First-principles data

Ru2PtNi in Pmm2, orthorhombic by r²SCAN -> resistivity ρ at 300 K 12.7 μΩ-cm
RuPtGaAl in F-43m, cubic by PBEsol -> resistivity ρ at 300 K 11.0 μΩ-cm
Li2AgIn in F-43m by PBEsol -> resistivity ρ at 300 K 7.7 μΩ-cm
CaNiSi3 in I4mm, tetragonal by PBEsol -> resistivity ρ at 300 K 17.0 μΩ-cm